Task: estimate the MS2 result for YNbGe in I4/mmm.
Answer: mean density of states in a window of roughly ±0.2 eV centred on EF 1.068 states/eV per atom

Task: estimate the LAK result for Al2GaPdIr2Ti3 in Amm2.
Answer: mean density of states in a window of roughly ±0.2 eV centred on EF 0.231 states/eV per atom

Q: What does GGA-PBEsol give for RhBa4P in C2/m?
A: The mean density of states in a window of roughly ±0.2 eV centred on EF is 0.757 states/eV per atom.

Task: estimate the GGA-PBEsol result for Ag7Cu2 in P-31m (at p = 6 GPa).
Answer: mean density of states in a window of roughly ±0.2 eV centred on EF 0.235 states/eV per atom

Task: estimate the MS2 result for AuGeSb in F-43m (uniaxial strain ε = +3% along [110]).
Answer: mean density of states in a window of roughly ±0.2 eV centred on EF 0.264 states/eV per atom, average electron speed at the Fermi level 7.594 10⁵ m/s, elastic strain energy 3.100 meV/atom and σ_uniaxial (tensile > 0) 1.574 GPa

Task: estimate the GGA-PBEsol result for Cu4KS3 in P4/mmm (biaxially strained by +2% in the (001) plane).
Answer: mean density of states in a window of roughly ±0.2 eV centred on EF 0.483 states/eV per atom, elastic strain energy 2.962 meV/atom and average in-plane normal stress (+ tensile, − compressive) 1.389 GPa

Q: What does r²SCAN give for PdPtGe2 in Pmn2_1 (biaxially strained by +1.5% in the (001) plane)?
A: The mean density of states in a window of roughly ±0.2 eV centred on EF is 0.244 states/eV per atom, the elastic strain energy is 4.775 meV/atom and the average in-plane normal stress (+ tensile, − compressive) is 3.068 GPa.

Task: estimate the PBEsol+D3(BJ) result for Ga7In2 in P-31m (remark: doubtful).
Answer: mean density of states in a window of roughly ±0.2 eV centred on EF 0.331 states/eV per atom

Task: estimate the TM result for SrPtAu4 in P-6m2 (on the lattice of SrPtCu4).
Answer: mean density of states in a window of roughly ±0.2 eV centred on EF 0.184 states/eV per atom

Task: estimate the WC result for Hf6C in P-31m.
Answer: mean density of states in a window of roughly ±0.2 eV centred on EF 0.713 states/eV per atom

Q: What does GW (G₀W₀@PBE) give for PtPd2V3 in P4/mmm?
A: The mean density of states in a window of roughly ±0.2 eV centred on EF is 0.821 states/eV per atom.

Task: estimate the GGA-PBEsol result for BaEr2CoO5 in Immm.
Answer: mean density of states in a window of roughly ±0.2 eV centred on EF 1.163 states/eV per atom, degree of spin polarisation around EF -93.20 % and largest local magnetic moment (spin contribution) 2.754 μB

Task: estimate the WC result for Os2TaMg in P4/mmm.
Answer: mean density of states in a window of roughly ±0.2 eV centred on EF 0.646 states/eV per atom and average electron speed at the Fermi level 4.462 10⁵ m/s

Q: What does HSE give for ZnSc2GdN in P4/mmm (at p = 10 GPa)?
A: The mean density of states in a window of roughly ±0.2 eV centred on EF is 0.430 states/eV per atom, the degree of spin polarisation around EF is -29.42 % and the largest local magnetic moment (spin contribution) is 7.019 μB.

Q: What does vdW-DF3-opt1 give for Sn2Se3 in R-3m?
A: The mean density of states in a window of roughly ±0.2 eV centred on EF is 0.415 states/eV per atom.

Task: estimate the r²SCAN result for Ni3PdPt2 in P3m1.
Answer: mean density of states in a window of roughly ±0.2 eV centred on EF 0.853 states/eV per atom, degree of spin polarisation around EF -60.72 %, arithmetic mean of the Voigt and Reuss shear moduli 87.67 GPa, VRH-averaged elastic modulus E 231.1 GPa, elastic constant C11 359.8 GPa and elastic constant C12 159.6 GPa

Q: What does GGA-PBEsol give for CrRuAs2 in Pmc2_1 (lattice parameters set to RuCrP2 values)?
A: The mean density of states in a window of roughly ±0.2 eV centred on EF is 0.824 states/eV per atom.

Q: What does r²SCAN+D3(BJ)+SOC give for TiTe2 in P6_3/mmc?
A: The mean density of states in a window of roughly ±0.2 eV centred on EF is 0.365 states/eV per atom and the E − E_1T is 113.1 meV/atom.

Task: estimate the GGA-PBEsol result for Ru2Ta3 in R-3m.
Answer: mean density of states in a window of roughly ±0.2 eV centred on EF 0.991 states/eV per atom

Task: estimate the rVV10 result for Ag2S3 in R-3m (at 2.5 GPa).
Answer: mean density of states in a window of roughly ±0.2 eV centred on EF 0.500 states/eV per atom

Task: estimate the DFT-LDA result for In2Sr6O in Fm-3m (uniaxial strain ε = +0.5% along [111]).
Answer: mean density of states in a window of roughly ±0.2 eV centred on EF 1.238 states/eV per atom

Task: estimate the SCAN result for ReB3 in R-3m (+3% biaxial (0001) strain at constant perpendicular cell length).
Answer: mean density of states in a window of roughly ±0.2 eV centred on EF 0.346 states/eV per atom

Task: estimate the AM05 result for Zr2InN in P63/mmc.
Answer: mean density of states in a window of roughly ±0.2 eV centred on EF 0.398 states/eV per atom

Q: What does r²SCAN give for PdBaSb2 in Cmcm (remark: doubtful)?
A: The mean density of states in a window of roughly ±0.2 eV centred on EF is 0.300 states/eV per atom.

Q: What does GGA-PBEsol give for Zn4YBa3 in P4/mmm?
A: The mean density of states in a window of roughly ±0.2 eV centred on EF is 0.778 states/eV per atom.

Q: What does DFT-LDA give for SnCr7 in Pm-3 (lattice parameters set to Cr7Ge values)?
A: The mean density of states in a window of roughly ±0.2 eV centred on EF is 0.814 states/eV per atom.

Q: What does WC give for Ga3CoSc3Ge2 in P-62m?
A: The mean density of states in a window of roughly ±0.2 eV centred on EF is 0.302 states/eV per atom.

Task: estimate the HSE result for InCuPdZr in F-43m (lattice parameters set to TiPdCuIn values).
Answer: mean density of states in a window of roughly ±0.2 eV centred on EF 0.238 states/eV per atom and average electron speed at the Fermi level 6.024 10⁵ m/s

Q: What does SOGGA give for NiCa3N2O in P4/mmm (remark: not the ground state)?
A: The mean density of states in a window of roughly ±0.2 eV centred on EF is 0.280 states/eV per atom, the degree of spin polarisation around EF is -27.57 % and the largest local magnetic moment (spin contribution) is 0.893 μB.

Task: estimate the DFT-LDA result for SnGe4Pb in P3m1.
Answer: mean density of states in a window of roughly ±0.2 eV centred on EF 0.133 states/eV per atom

Q: What does TM give for Pt2ZrLi in P4/mmm (lattice parameters set to LiNbPt2 values)?
A: The mean density of states in a window of roughly ±0.2 eV centred on EF is 0.633 states/eV per atom.

Task: estimate the r²SCAN result for Ir3CoGe2 in P-6m2 (at p = 6 GPa).
Answer: mean density of states in a window of roughly ±0.2 eV centred on EF 0.567 states/eV per atom